Simulation summary

- W2Ta3Hf3C8 [No. 10]: r²SCAN calculated density 14.12 g/cm^3, average nearest-neighbor distance 2.230 Å, cell parameter a 5.506 Å, unit cell dimension b 3.183 Å, c-axis lattice parameter 10.52 Å, conventional unit cell angle β 100.2 degrees
- pseudobrookite-type TiGa2O5: r²SCAN calculated density 4.974 g/cm^3, average nearest-neighbor distance 1.890 Å, cell parameter a 3.639 Å, unit cell dimension b 9.820 Å, c-axis lattice parameter 9.991 Å, Ga–neighbour distance averaged over the 6 closest atoms 2.007 Å
- ordered Cs0.5K0.25Rb0.25CaBi [No. 107]: HSE06 calculated density 4.345 g/cm^3, average nearest-neighbor distance 3.456 Å, cell parameter a 7.755 Å, c-axis lattice parameter 17.62 Å, Rb–neighbour distance averaged over the 14 closest atoms 4.321 Å, K–neighbour distance averaged over the 14 closest atoms 4.306 Å
- Ti3HfP5 [No. 8]: r²SCAN calculated density 5.031 g/cm^3, average nearest-neighbor distance 2.474 Å, cell parameter a 11.15 Å, unit cell dimension b 5.043 Å, c-axis lattice parameter 7.869 Å, conventional unit cell angle β 134.7 degrees
- ordered Li3AcAs1.5P0.5 [No. 8]: HSE06 calculated density 5.209 g/cm^3, average nearest-neighbor distance 2.714 Å, cell parameter a 16.26 Å, unit cell dimension b 4.386 Å, c-axis lattice parameter 7.594 Å, conventional unit cell angle β 117.8 degrees
- KNaTl2Cl8 [I-4]: GGA-PBEsol calculated density 3.714 g/cm^3, average nearest-neighbor distance 2.554 Å, cell parameter a 6.728 Å, c-axis lattice parameter 14.90 Å, K–neighbour distance averaged over the 8 closest atoms 3.154 Å, Na–neighbour distance averaged over the 8 closest atoms 3.040 Å
- Sn3InAu10Co2 [No. 8]: GGA-PBEsol calculated density 15.14 g/cm^3, average nearest-neighbor distance 2.758 Å, cell parameter a 10.64 Å, unit cell dimension b 8.928 Å, c-axis lattice parameter 7.737 Å, conventional unit cell angle β 130.2 degrees
- In2Au3AgBa3 [No. 8]: r²SCAN calculated density 8.349 g/cm^3, average nearest-neighbor distance 3.023 Å, cell parameter a 12.25 Å, unit cell dimension b 4.891 Å, c-axis lattice parameter 9.599 Å, conventional unit cell angle β 112.1 degrees